According to DFT (r2SCAN), Cd5S2SeTe2 in R3m (-0.75% uniaxial strain along [0001]) has a strain energy per atom of 0.308 meV atom⁻¹ and a σ (uniaxial, tension positive) of -0.441 GPa.
According to MACE-MPA-0 (machine-learned potential), Al5 Co1 Cu1 in Cm (+2.4% [010] uniaxial strain, lateral dimensions fixed) has a strain energy per atom of 4.641 meV atom⁻¹ and a σ (uniaxial, tension positive) of 4.149 GPa.
At the rigid-ion Morse (force field) level, SiGe3O8 in Immm (-2% biaxial strain in the (001) plane) shows a strain energy per atom of 16.05 meV atom⁻¹ and an average of the two in-plane principal stresses (tension taken as positive) of -14.59 GPa.
At the PBE+D3(BJ) level, Mo1 S3 Se1 W1 in Cm (+4.5% [001]/[010] shear strain) shows a strain energy per atom of 10.09 meV atom⁻¹ and a shearing stress of 3.991 GPa.
At the revPBE level, ScCu2InO4 in P2/m (+1% biaxial strain in the (001) plane) shows a strain energy per atom of 1.519 meV atom⁻¹ and an average of the two in-plane principal stresses (tension taken as positive) of 1.696 GPa.
At the MACE-MPA-0 (machine-learned potential) level, Pb1 Si5 in P3m1 (+2.4% [0001] uniaxial strain) shows a strain energy per atom of 3.964 meV atom⁻¹ and a σ (uniaxial, tension positive) of 2.210 GPa.
According to PET-MAD-S 1.6+D3(BJ) (machine-learned potential), Bi3 In1 S3 Se3 in R3m (biaxial ε_∥ = +2%, (001) plane) has a strain energy per atom of 5.779 meV atom⁻¹ and an average of the two in-plane principal stresses (tension taken as positive) of 1.717 GPa.
According to DFT-PBEsol, Mg2 O5 Zn3 in Imm2 (-1.5% [100] uniaxial strain) has a strain energy per atom of 1.048 meV atom⁻¹ and a σ (uniaxial, tension positive) of -1.802 GPa.
At the DFT (r2SCAN) level, Al1 In1 N6 Sc2 Y2 in P2/m (biaxial ε_∥ = -4.5%, (001) plane) shows a strain energy per atom of 77.24 meV atom⁻¹ and an average of the two in-plane principal stresses (tension taken as positive) of -23.62 GPa.
According to SevenNet-0 (machine-learned potential), N2 O1 Si2 in Cmc21 (+1% [010] uniaxial strain) has a strain energy per atom of 0.829 meV atom⁻¹ and a σ (uniaxial, tension positive) of 2.190 GPa.
According to DFT-PBEsol, Cd2STe in P3m1 (+1% uniaxial strain along [11-20], other dimensions held) has a strain energy per atom of 0.528 meV atom⁻¹ and a σ (uniaxial, tension positive) of 0.640 GPa.
According to PET-OMat-S (machine-learned potential), Al2 Hf3 N2 Zr3 in Amm2 (biaxial ε_∥ = +3.6%, (100) plane) has a strain energy per atom of 31.38 meV atom⁻¹ and an average of the two in-plane principal stresses (tension taken as positive) of 7.450 GPa.
At the PBE+D3(BJ) level, zinc-blende ZnS in F-43m ((001) in-plane biaxial strain of +3%, no out-of-plane cell relaxation) shows a strain energy per atom of 14.24 meV atom⁻¹ and an average of the two in-plane principal stresses (tension taken as positive) of 4.454 GPa.
According to DFT-PBEsol, C3 Ge1 Si3 Sn1 in P3m1 (biaxial ε_∥ = -1.5%, (0001) plane) (remark: doubtful) has a strain energy per atom of 6.313 meV atom⁻¹.
According to PET-OMAD-S+D3(BJ) (machine-learned potential), O8 Si3 Zr1 in P-4m2 (biaxial ε_∥ = -3%, (001) plane) has a strain energy per atom of 10.93 meV atom⁻¹ and an average of the two in-plane principal stresses (tension taken as positive) of -2.972 GPa.
According to PET-MAD-S 1.6 (machine-learned potential), B1 Re3 in Cmcm (-0.5% [100] uniaxial strain) has a strain energy per atom of 0.318 meV atom⁻¹ and a σ (uniaxial, tension positive) of -1.625 GPa.